Relaxed structures from a DFT study of interstitial O near the interface of amorphous HfO2 on monolayer MoS2

They can include metastable forms and reference structures, such as a clean host or a free molecule. Learned potentials proposed many of the starting structures, and made any amorphous part.

A periodic cell (H8Hf46Mo16O97S32), relaxed in r2SCAN+rVV10:
199
Lattice="12.6898 0 0 0 10.9897 0 0 0 19.6023" pbc="T T T"
S 1.147 1.402 1.526
S 4.31 1.409 1.52
S 7.491 1.411 1.504
S 10.668 1.423 1.55
S 2.723 4.139 1.54
S 5.894 4.147 1.509
S 9.09 4.138 1.52
S 12.259 4.135 1.521
S 1.158 6.894 1.498
S 4.302 6.907 1.522
S 7.491 6.895 1.488
S 10.674 6.881 1.483
S 2.745 9.661 1.506
S 5.896 9.662 1.533
S 9.085 9.677 1.506
S 12.272 9.66 1.484
Mo 9.077 5.985 3.05
Mo 1.158 8.727 3.049
Mo 7.488 8.727 3.047
Mo 10.685 8.723 3.026
Mo 2.732 0.49 3.085
Mo 5.904 0.496 3.076
Mo 9.072 0.501 3.078
Mo 12.256 0.478 3.079
Mo 1.147 3.227 3.1
Mo 4.322 3.235 3.083
Mo 7.49 3.243 3.063
Mo 10.671 3.249 3.1
Mo 2.736 5.981 3.075
Mo 5.906 5.986 3.053
Mo 12.261 5.982 3.057
Mo 4.32 8.736 3.076
S 1.138 1.384 4.643
S 4.323 1.403 4.642
S 7.483 1.417 4.635
S 10.656 1.398 4.65
S 2.749 4.154 4.648
S 5.912 4.167 4.621
S 9.067 4.172 4.633
S 12.259 4.178 4.643
S 1.157 6.901 4.62
S 4.332 6.899 4.623
S 7.494 6.906 4.603
S 10.661 6.903 4.592
S 2.731 9.638 4.631
S 5.917 9.644 4.633
S 9.087 9.616 4.57
S 12.261 9.614 4.591
H 9.042 10.113 6.696
H 11.278 7.443 6.966
O 2.517 2.03 7.199
H 9.057 3.397 7.159
O 12.091 2.581 7.319
O 11.945 10.684 7.267
O 12.16 7.522 7.353
O 9.206 10.778 7.376
H 6.349 5.415 7.451
Hf 10.755 1.203 7.568
O 1.635 4.776 7.598
O 6.762 6.289 7.574
O 3.683 6.632 7.637
O 5.378 3.877 7.798
O 4.349 9.811 7.817
O 8.989 2.796 7.922
O 1.942 9.8 7.967
Hf 3.142 0.535 8.318
O 5.222 1.094 8.26
Hf 1.073 2.861 8.313
Hf 3.642 4.735 8.267
O 11.053 4.989 8.341
Hf 0 9.296 8.392
O 7.62 8.976 8.491
Hf 0.14 5.83 8.551
Hf 3.287 8.242 8.624
Hf 6.642 2.583 8.66
Hf 6.027 10.21 8.848
O 1.325 7.528 9.043
O 7.557 0.667 9.266
O 1.077 1.135 9.298
Hf 7.265 7.048 9.271
O 9.165 6.424 9.447
O 10.76 8.838 9.419
Hf 9.159 10.051 9.425
O 10.522 0.716 9.472
O 3.02 3.193 9.559
O 7.539 4.377 9.569
Hf 9.666 4.39 9.621
O 5.348 8.102 9.565
O 0.616 4.264 9.867
O 3.777 5.535 10.154
O 3.206 0.195 10.324
O 0.471 9.725 10.346
O 12.243 6.551 10.447
O 6.009 2.525 10.531
O 11.177 3.17 10.597
O 3.096 8.297 10.743
O 5.83 10.583 10.777
O 8.503 8.53 10.872
Hf 10.275 7.342 10.97
O 8.622 2.636 11.055
O 6.546 6.218 11.09
Hf 1.203 0.524 11.184
Hf 0.909 7.962 11.163
Hf 4.668 6.989 11.272
O 8.951 10.916 11.341
Hf 7.171 1.05 11.434
Hf 10.376 1.551 11.369
Hf 3.025 3.975 11.43
O 10.313 5.324 11.384
Hf 6.905 4.152 11.556
Hf 12.269 4.674 11.618
O 1.595 5.397 11.938
Hf 4.089 10.206 11.86
O 1.854 2.295 12.077
O 11.696 8.287 12.153
O 12.113 0.746 12.272
O 4.954 4.225 12.283
O 5.279 8.61 12.475
O 2.116 10.238 12.473
Hf 8.354 9.296 12.789
O 8.243 4.672 13.043
O 9.364 7.385 13.016
O 1.567 7.884 13.011
O 4.59 0.618 13.083
O 6.92 2.413 13.062
O 3.827 6.55 13.107
O 7.187 10.86 13.179
O 12.374 3.541 13.342
O 9.843 1.631 13.357
O 12.239 6.107 13.518
O 10.019 9.828 13.623
O 2.857 4.01 13.671
Hf 1.889 6.076 13.946
Hf 1.393 2.579 14.114
Hf 11.159 7.905 14.111
Hf 11.237 0.363 14.219
O 6.079 5.957 14.188
Hf 8.583 3.027 14.309
Hf 5.11 7.759 14.321
Hf 4.701 4.469 14.431
Hf 8.103 6.28 14.39
O 7.258 8.318 14.374
Hf 1.691 9.457 14.366
Hf 5.985 0.906 14.454
O 1.809 0.557 14.645
O 12.336 9.577 14.614
O 3.674 9.161 14.823
Hf 11.655 4.767 15.045
O 4.884 2.518 15.144
O 10.016 6.056 15.108
O 1.015 4.584 15.279
O 1.523 7.542 15.34
O 12.532 1.74 15.375
O 10.293 3.273 15.369
O 3.509 5.875 15.433
O 7.807 4.493 15.543
O 7.625 1.764 15.581
O 5.899 10.34 15.711
O 9.902 8.635 15.896
O 10.396 0.48 16.032
O 2.353 2.628 16.093
O 12.003 6.782 16.073
O 5.378 7.864 16.337
O 7.917 6.936 16.45
O 5.247 4.538 16.581
Hf 7.22 8.942 16.606
O 1.718 9.694 16.587
Hf 1.418 0.76 16.685
Hf 4.011 9.53 16.833
Hf 11.215 2.224 17.081
Hf 4.312 2.514 17.102
O 11.882 4.244 17.09
Hf 10.175 6.937 17.063
Hf 1.267 4.01 17.246
Hf 0.855 7.774 17.162
O 3.409 0.546 17.253
Hf 7.132 5.108 17.34
Hf 3.802 6.009 17.423
Hf 10.336 9.964 17.419
O 8.275 10.597 17.449
Hf 7.744 1.655 17.574
O 12.419 10.743 17.64
O 1.604 5.983 17.763
O 3.141 7.949 17.762
O 5.768 1.473 17.894
O 0.554 2.233 17.924
O 11.587 8.255 17.973
O 9.576 2.292 18.114
O 3.246 4.051 18.059
O 9.197 5.429 18.112
O 5.774 9.415 18.148
O 8.969 8.352 18.231
O 7.293 3.502 18.313
O 11.406 0.479 18.45
H 9.518 4.562 18.408
O 5.64 6.212 18.49
H 5.963 10.271 18.564
H 5.775 7.105 18.837
H 8.831 8.285 19.182

A periodic cell (H8Hf46Mo16O97S32), relaxed in r2SCAN+rVV10:
199
Lattice="12.6898 0 0 0 10.9897 0 0 0 19.6023" pbc="T T T"
O 0.602 9.183 0.935
S 11.956 9.963 1.166
S 10.844 6.903 1.444
S 1.339 1.425 1.487
S 4.509 1.433 1.541
S 7.638 1.444 1.529
S 10.782 1.521 1.51
S 12.445 4.149 1.507
S 6.079 4.168 1.549
S 9.249 4.172 1.53
S 1.43 6.785 1.477
S 7.652 6.922 1.526
S 3.079 9.672 1.492
S 9.148 9.716 1.499
S 2.943 4.135 1.559
S 4.519 6.916 1.572
S 6.091 9.684 1.567
Mo 1.423 8.696 2.884
Mo 12.386 0.567 2.998
Mo 12.454 6.011 3.013
Mo 10.785 8.761 2.953
Mo 2.905 0.496 3.06
Mo 6.079 0.515 3.116
Mo 9.232 0.536 3.075
Mo 1.335 3.239 3.089
Mo 4.509 3.241 3.122
Mo 7.669 3.267 3.094
Mo 10.839 3.289 3.098
Mo 2.946 5.964 3.105
Mo 6.098 5.999 3.108
Mo 9.263 6.014 3.051
Mo 4.537 8.75 3.117
Mo 7.655 8.754 3.095
S 12.478 9.626 4.375
S 10.861 6.953 4.549
S 1.285 1.385 4.605
S 10.824 1.429 4.632
S 9.26 4.209 4.647
S 12.447 4.217 4.621
S 7.701 6.921 4.643
S 1.338 6.957 4.571
S 2.866 9.631 4.59
S 9.286 9.654 4.577
S 4.468 1.398 4.663
S 7.666 1.441 4.659
S 2.917 4.147 4.678
S 6.1 4.172 4.668
S 4.518 6.909 4.676
S 6.1 9.673 4.691
H 9.015 10.104 6.684
H 11.27 7.433 6.936
O 2.47 2.026 7.205
H 9.023 3.396 7.151
O 11.883 10.636 7.219
O 12.053 2.567 7.318
H 6.279 5.418 7.425
O 12.139 7.506 7.351
O 9.131 10.79 7.352
Hf 10.725 1.176 7.536
O 6.689 6.294 7.543
O 1.578 4.759 7.6
O 3.623 6.619 7.619
O 5.312 3.868 7.777
O 4.293 9.79 7.806
O 8.945 2.8 7.916
O 1.89 9.776 7.956
O 5.156 1.083 8.247
Hf 3.084 0.513 8.307
Hf 1.026 2.848 8.326
Hf 3.581 4.725 8.261
O 11.006 4.979 8.339
Hf 12.644 9.282 8.389
O 7.552 8.967 8.468
Hf 6.579 2.582 8.647
Hf 0.089 5.815 8.559
Hf 3.239 8.218 8.628
Hf 5.965 10.203 8.837
O 1.281 7.509 9.053
O 7.487 0.666 9.241
O 1.021 1.105 9.284
Hf 7.189 7.034 9.253
O 10.474 0.696 9.435
O 9.098 6.419 9.418
O 10.692 8.833 9.396
Hf 9.089 10.049 9.399
O 7.46 4.393 9.548
O 2.966 3.188 9.564
Hf 9.596 4.386 9.603
O 5.282 8.081 9.566
O 0.581 4.251 9.895
O 3.687 5.547 10.145
O 3.151 0.171 10.311
O 0.424 9.699 10.347
O 12.181 6.539 10.44
O 5.936 2.53 10.511
O 11.115 3.179 10.571
O 3.043 8.285 10.759
O 8.43 8.529 10.841
O 5.775 10.568 10.77
Hf 10.203 7.341 10.932
O 8.55 2.643 11
O 6.486 6.218 11.085
Hf 1.15 0.512 11.18
Hf 0.863 7.934 11.171
Hf 10.304 1.556 11.313
Hf 4.604 6.962 11.294
O 8.868 10.922 11.306
Hf 7.094 1.057 11.417
Hf 2.923 3.989 11.428
O 10.247 5.328 11.374
Hf 6.833 4.155 11.545
Hf 12.192 4.665 11.627
Hf 4.022 10.181 11.849
O 1.502 5.429 11.957
O 1.778 2.295 12.08
O 11.629 8.26 12.122
O 12.038 0.751 12.198
O 4.87 4.253 12.265
O 5.229 8.597 12.478
O 2.057 10.236 12.482
Hf 8.255 9.292 12.755
O 4.528 0.615 13.047
O 6.851 2.43 13.029
O 8.189 4.676 13.023
O 9.275 7.388 12.982
O 1.499 7.882 13.031
O 3.751 6.551 13.137
O 7.129 10.875 13.172
O 9.804 1.688 13.294
O 12.305 3.576 13.361
O 9.949 9.829 13.52
O 12.193 6.152 13.645
O 2.779 4.021 13.67
Hf 1.785 6.073 13.986
Hf 11.177 0.353 14.139
Hf 1.323 2.591 14.131
Hf 11.058 7.94 14.055
O 6.022 5.954 14.184
Hf 8.537 3.017 14.272
Hf 5.029 7.751 14.329
Hf 5.896 0.886 14.441
Hf 4.638 4.467 14.431
Hf 8.057 6.285 14.385
O 7.19 8.317 14.386
Hf 1.603 9.449 14.381
O 12.253 9.584 14.55
O 1.712 0.536 14.661
O 3.561 9.101 14.832
O 4.791 2.505 15.123
O 10 6.172 15.127
Hf 11.57 4.782 15.165
O 12.447 1.757 15.339
O 0.939 4.562 15.315
O 1.372 7.532 15.383
O 7.529 1.787 15.527
O 10.189 3.271 15.453
O 7.816 4.528 15.504
O 3.438 5.823 15.468
O 5.717 10.302 15.664
O 10.184 0.533 15.814
O 9.917 8.717 15.879
O 2.267 2.594 16.099
O 11.993 6.557 16.405
O 5.253 7.8 16.357
O 7.854 6.93 16.468
O 5.292 4.504 16.593
Hf 7.093 8.896 16.581
O 1.648 9.676 16.641
Hf 1.285 0.719 16.709
Hf 3.904 9.513 16.843
Hf 11.229 2.091 17.029
Hf 4.238 2.462 17.088
Hf 10.173 7.113 17.1
O 11.835 4.091 17.152
O 8.083 10.528 17.177
O 3.348 0.531 17.291
Hf 1.229 3.987 17.283
Hf 7.202 5.07 17.32
Hf 0.83 7.739 17.253
O 12.08 0.123 17.402
Hf 3.809 5.99 17.437
Hf 10.266 10.185 17.365
Hf 7.752 1.556 17.495
O 1.63 5.926 17.842
O 3.077 7.915 17.798
O 5.806 1.569 17.907
O 11.604 8.469 17.926
O 0.547 2.216 18.004
O 3.253 3.999 18.045
O 7.824 3.439 18.143
O 5.662 9.432 18.14
O 9.751 1.286 18.19
O 9.173 5.658 18.218
O 8.954 8.5 18.255
O 5.676 6.1 18.509
H 5.862 10.3 18.523
H 9.551 4.866 18.618
H 5.838 6.918 18.995
H 8.818 8.288 19.184

A periodic cell (H8Hf46Mo16O97S32), relaxed in r2SCAN+rVV10:
199
Lattice="12.6898 0 0 0 10.9897 0 0 0 19.6023" pbc="T T T"
S 4.309 1.268 1.549
S 7.496 1.272 1.542
S 5.901 4.016 1.53
S 12.262 4.011 1.548
S 1.157 6.759 1.533
S 7.499 6.778 1.532
S 10.667 6.755 1.543
S 2.737 9.523 1.541
S 12.257 9.514 1.543
S 1.143 1.264 1.557
S 10.673 1.274 1.583
S 2.722 4.007 1.562
S 9.097 4.015 1.553
S 4.301 6.774 1.551
S 5.9 9.521 1.569
S 9.057 9.554 1.583
Mo 12.258 0.342 3.12
Mo 2.729 0.355 3.116
Mo 5.901 0.362 3.11
Mo 9.069 0.372 3.132
Mo 1.148 3.095 3.125
Mo 4.322 3.101 3.103
Mo 7.491 3.109 3.091
Mo 10.677 3.118 3.124
Mo 2.735 5.846 3.105
Mo 5.909 5.854 3.083
Mo 9.075 5.856 3.095
Mo 12.263 5.853 3.094
Mo 1.154 8.588 3.09
Mo 4.316 8.601 3.11
Mo 7.48 8.597 3.107
Mo 10.672 8.594 3.09
S 5.912 4.03 4.643
S 7.488 6.766 4.646
S 10.661 6.763 4.643
S 9.076 9.489 4.639
S 12.264 9.484 4.64
S 1.141 1.256 4.676
S 4.318 1.274 4.669
S 7.472 1.293 4.673
S 10.662 1.28 4.679
S 2.751 4.02 4.671
S 9.07 4.034 4.661
S 12.263 4.046 4.668
S 1.16 6.764 4.659
S 4.332 6.761 4.651
S 2.729 9.503 4.665
S 5.902 9.516 4.676
H 8.997 10.136 6.702
H 11.245 7.484 6.969
H 9.002 3.426 7.128
O 2.494 2.09 7.196
O 12.054 2.617 7.325
O 12.13 7.574 7.345
O 11.914 10.729 7.251
H 6.309 5.463 7.439
O 9.165 10.809 7.373
Hf 10.715 1.238 7.539
O 1.61 4.82 7.582
O 6.72 6.338 7.559
O 3.646 6.677 7.65
O 5.351 3.926 7.796
O 4.323 9.866 7.809
O 8.945 2.846 7.909
O 1.913 9.857 7.954
Hf 3.118 0.592 8.31
O 5.199 1.148 8.259
Hf 1.038 2.911 8.307
Hf 3.612 4.774 8.263
O 11.033 5.052 8.293
Hf 12.66 9.346 8.378
Hf 0.12 5.883 8.535
O 7.594 9.018 8.489
Hf 3.252 8.301 8.614
Hf 6.62 2.638 8.657
Hf 6.003 10.258 8.836
O 1.293 7.585 9.034
O 7.525 0.716 9.266
O 1.063 1.181 9.286
Hf 7.249 7.082 9.254
O 10.481 0.758 9.445
O 9.158 6.494 9.414
O 10.737 8.889 9.416
Hf 9.133 10.091 9.423
O 5.326 8.144 9.548
O 2.99 3.236 9.559
O 7.517 4.457 9.55
Hf 9.649 4.462 9.572
O 0.579 4.317 9.844
O 3.771 5.562 10.155
O 3.186 0.232 10.318
O 0.444 9.781 10.33
O 12.22 6.595 10.439
O 5.986 2.592 10.529
O 11.142 3.237 10.551
O 3.073 8.344 10.73
O 5.807 10.616 10.769
O 8.48 8.57 10.872
O 8.572 2.694 11.023
Hf 10.253 7.391 10.978
O 6.539 6.273 11.084
Hf 1.178 0.568 11.167
Hf 4.658 7.041 11.233
Hf 0.863 8.02 11.154
Hf 10.335 1.626 11.315
O 8.916 10.965 11.34
Hf 7.132 1.099 11.423
Hf 3.033 4.009 11.434
O 10.275 5.372 11.357
Hf 6.917 4.215 11.55
Hf 12.244 4.723 11.605
O 1.583 5.397 11.937
Hf 4.062 10.247 11.855
O 1.832 2.336 12.069
O 11.663 8.346 12.136
O 12.065 0.808 12.203
O 4.968 4.275 12.288
O 5.272 8.645 12.464
O 2.088 10.273 12.459
Hf 8.306 9.329 12.778
O 4.58 0.708 13.019
O 9.327 7.427 13.033
O 1.526 7.904 12.995
O 6.904 2.472 13.067
O 8.243 4.725 13.07
O 3.802 6.592 13.072
O 7.16 10.907 13.179
O 9.832 1.754 13.296
O 12.347 3.591 13.336
O 12.196 6.146 13.459
O 9.963 9.846 13.635
O 2.879 4.026 13.667
Hf 1.903 6.105 13.941
Hf 11.197 0.389 14.134
Hf 1.377 2.642 14.085
Hf 11.153 7.974 14.144
O 6.089 6 14.194
Hf 8.566 3.063 14.297
Hf 5.035 7.759 14.283
Hf 1.679 9.471 14.344
Hf 5.941 0.95 14.427
Hf 4.747 4.469 14.422
Hf 8.121 6.348 14.442
O 7.215 8.374 14.408
O 12.35 9.66 14.51
O 1.803 0.608 14.637
O 3.675 9.25 14.762
Hf 11.643 4.885 15.019
O 4.848 2.539 15.151
O 10.032 6.194 15.179
O 12.489 1.773 15.326
O 1.004 4.632 15.256
O 1.688 7.572 15.325
O 10.269 3.383 15.394
O 3.571 5.838 15.416
O 7.555 1.835 15.589
O 7.863 4.588 15.554
O 5.767 10.41 15.699
O 10.152 0.693 15.77
O 12.108 6.974 15.923
O 10.178 8.779 16.044
O 2.322 2.66 16.08
O 5.244 7.853 16.319
Hf 7.018 8.952 16.541
Hf 1.405 0.799 16.641
O 5.366 4.532 16.632
O 7.885 7.069 16.571
O 1.711 9.74 16.614
Hf 3.919 9.568 16.816
Hf 11.221 2.282 16.918
Hf 4.31 2.533 17.115
O 11.883 4.316 17.064
O 12.109 0.107 17.165
Hf 1.277 4.035 17.23
Hf 10.459 7.093 17.22
Hf 0.991 7.737 17.219
O 3.397 0.598 17.273
Hf 7.284 5.151 17.372
Hf 3.896 6.023 17.403
Hf 10.158 10.344 17.378
O 8.071 10.471 17.391
Hf 7.747 1.612 17.556
O 1.766 5.943 17.699
O 3.144 7.963 17.802
O 0.486 2.271 17.896
O 5.817 1.613 17.986
O 3.29 4.035 18.046
O 9.805 1.435 18.122
O 5.633 9.451 18.136
O 7.815 3.473 18.187
O 9.268 5.645 18.176
O 12.058 7.431 18.35
O 11.983 10.32 18.418
O 5.726 6.173 18.507
O 9.685 8.583 18.537
H 5.855 10.291 18.561
H 9.625 4.891 18.66
H 5.875 6.977 19.02
H 10.261 8.47 19.304

A periodic cell (H8Hf46Mo16O97S32), relaxed in r2SCAN+rVV10:
199
Lattice="12.6898 0 0 0 10.9897 0 0 0 19.6023" pbc="T T T"
S 1.36 1.346 1.546
S 7.686 1.349 1.505
S 4.508 1.352 1.548
S 10.896 1.35 1.54
S 6.094 4.095 1.522
S 9.304 4.081 1.516
S 12.483 4.083 1.534
S 1.372 6.836 1.532
S 7.688 6.842 1.504
S 10.89 6.83 1.494
S 2.95 9.603 1.538
S 9.305 9.615 1.512
S 12.482 9.588 1.513
S 2.936 4.086 1.573
S 4.5 6.857 1.561
S 6.1 9.603 1.551
Mo 9.286 5.928 3.049
Mo 10.895 8.665 3.049
Mo 2.936 0.433 3.115
Mo 6.109 0.44 3.094
Mo 9.281 0.444 3.07
Mo 12.466 0.415 3.093
Mo 1.356 3.169 3.125
Mo 4.531 3.179 3.111
Mo 7.699 3.185 3.061
Mo 10.884 3.186 3.092
Mo 2.943 5.925 3.116
Mo 6.113 5.931 3.077
Mo 12.469 5.924 3.078
Mo 1.365 8.668 3.083
Mo 4.528 8.681 3.109
Mo 7.7 8.674 3.061
S 10.852 1.343 4.642
S 7.698 1.365 4.633
S 6.135 4.106 4.637
S 9.28 4.11 4.625
S 7.711 6.849 4.615
S 10.858 6.837 4.601
S 9.299 9.57 4.582
S 12.467 9.56 4.622
S 1.333 1.325 4.664
S 4.531 1.346 4.669
S 2.955 4.095 4.683
S 12.455 4.113 4.655
S 1.353 6.842 4.657
S 4.546 6.842 4.658
S 2.936 9.581 4.663
S 6.134 9.592 4.654
H 9.031 10.117 6.693
H 11.216 7.455 6.989
O 2.485 2.066 7.218
H 9.009 3.408 7.156
O 12.041 2.589 7.333
O 11.873 10.681 7.266
H 6.284 5.427 7.431
O 12.1 7.533 7.368
O 9.132 10.802 7.365
Hf 10.701 1.212 7.565
O 1.569 4.783 7.599
O 6.705 6.298 7.55
O 3.621 6.633 7.618
O 5.317 3.887 7.792
O 4.29 9.818 7.807
O 8.934 2.81 7.92
O 1.884 9.804 7.953
Hf 3.085 0.54 8.312
O 5.163 1.102 8.253
Hf 1.02 2.873 8.328
Hf 3.576 4.738 8.256
O 10.991 4.999 8.336
Hf 12.636 9.308 8.399
O 7.559 8.985 8.479
Hf 0.078 5.837 8.556
Hf 3.228 8.243 8.61
Hf 6.581 2.594 8.655
Hf 5.967 10.219 8.835
O 1.271 7.532 9.04
O 7.492 0.681 9.262
O 1.024 1.128 9.281
Hf 7.195 7.056 9.252
O 9.098 6.441 9.434
O 10.692 8.859 9.418
Hf 9.088 10.071 9.421
O 10.455 0.73 9.467
O 5.283 8.1 9.544
O 2.954 3.209 9.572
O 7.475 4.388 9.562
Hf 9.601 4.408 9.614
O 0.557 4.272 9.884
O 3.688 5.557 10.141
O 3.157 0.21 10.316
O 12.175 6.563 10.44
O 0.421 9.73 10.352
O 5.938 2.539 10.523
O 11.103 3.191 10.596
O 3.036 8.315 10.734
O 5.776 10.577 10.767
O 8.431 8.552 10.863
Hf 10.203 7.364 10.953
O 8.54 2.646 11.057
O 6.477 6.222 11.073
Hf 1.151 0.55 11.179
Hf 0.856 7.96 11.16
Hf 4.601 6.997 11.258
O 8.87 10.937 11.339
Hf 7.083 1.062 11.438
Hf 10.296 1.572 11.357
Hf 2.925 4.005 11.432
O 10.246 5.348 11.378
Hf 6.829 4.165 11.548
Hf 12.191 4.69 11.632
Hf 4.031 10.211 11.855
O 1.502 5.438 11.95
O 1.752 2.335 12.085
O 11.633 8.288 12.141
O 12.042 0.759 12.229
O 4.864 4.233 12.273
O 5.227 8.61 12.451
O 2.069 10.281 12.464
Hf 8.277 9.314 12.781
O 4.558 0.657 13.031
O 8.194 4.68 13.018
O 9.284 7.407 12.995
O 1.495 7.915 13.013
O 6.84 2.442 13.065
O 3.741 6.562 13.089
O 7.131 10.887 13.199
O 9.81 1.674 13.355
O 12.272 3.587 13.377
O 12.164 6.149 13.55
O 9.965 9.84 13.583
O 2.767 4.041 13.689
Hf 1.808 6.114 13.965
Hf 1.304 2.615 14.149
O 6.007 5.95 14.146
Hf 11.089 7.932 14.082
Hf 11.215 0.352 14.171
Hf 8.516 3.025 14.281
Hf 5.018 7.752 14.296
Hf 4.633 4.469 14.416
Hf 8.026 6.29 14.357
O 7.162 8.321 14.359
Hf 1.632 9.508 14.355
Hf 5.897 0.923 14.458
O 1.682 0.611 14.639
O 12.264 9.574 14.6
O 3.619 9.192 14.746
O 4.77 2.526 15.143
Hf 11.547 4.835 15.092
O 9.941 6.157 15.119
O 0.912 4.649 15.309
O 12.43 1.802 15.395
O 3.464 5.878 15.432
O 1.466 7.576 15.357
O 10.179 3.304 15.455
O 7.765 4.522 15.496
O 7.542 1.791 15.573
O 5.757 10.363 15.709
O 10.303 0.5 15.917
O 9.623 8.79 15.957
O 11.908 6.911 16.105
O 2.232 2.672 16.151
O 5.248 7.841 16.314
O 7.802 6.906 16.432
O 1.723 9.744 16.482
O 5.256 4.525 16.605
Hf 7.127 8.909 16.568
Hf 1.327 0.797 16.788
Hf 3.934 9.586 16.79
Hf 11.179 2.233 17.022
Hf 4.213 2.588 17.108
O 11.755 4.312 17.113
Hf 10.076 7.145 17.066
Hf 0.779 7.914 17.166
O 3.379 0.6 17.272
Hf 1.165 4.12 17.278
Hf 7.163 5.098 17.314
O 8.028 10.588 17.309
O 12.097 0.064 17.448
Hf 3.773 6.111 17.406
Hf 10.103 10.195 17.452
Hf 7.7 1.619 17.559
O 1.498 6.094 17.766
O 3.066 8.015 17.766
O 11.43 8.506 17.925
O 5.761 1.719 17.96
O 0.389 2.365 17.955
O 3.172 4.16 18.034
O 5.67 9.37 18.133
O 9.749 1.348 18.197
O 7.852 3.499 18.158
O 9.123 5.719 18.239
O 8.766 8.459 18.26
O 5.64 6.179 18.472
O 0.438 10.769 18.466
H 9.496 4.929 18.647
H 5.907 10.157 18.64
H 5.808 7.033 18.893
H 8.578 8.187 19.165
